Q: What does LDA give for Rh4ScZnZr2 (R-3m) (ε_biax = +3% in the (11-20) plane)?
A: The calculated band gap is 0.00 eV.

Q: What does PET-OMat-S (machine-learned potential) give for B4NbTa2 (Immm)?
A: The G_VRH is 209.9 GPa, the E_Hill is 503.9 GPa, the Poisson's ratio (Voigt–Reuss–Hill average) is 0.200, the polycrystalline longitudinal elastic wave velocity vl is 7.050 km s⁻¹, the S-wave velocity of the polycrystalline material is 4.316 km s⁻¹ and the elastic Debye temperature θD is 648.2 K.

Task: estimate the PBEsol result for SrMoSe4 (I41/amd).
Answer: V/N 31.9 Å^3/atom

Q: What does PET-OMAD-S (machine-learned potential) give for As4GaIn5Sb2 (P3m1)?
A: The G_VRH is 22.23 GPa, the E_Hill is 57.87 GPa, the c11 is 80.17 GPa, the c12 is 33.10 GPa, the c13 is 29.69 GPa and the c33 is 92.38 GPa.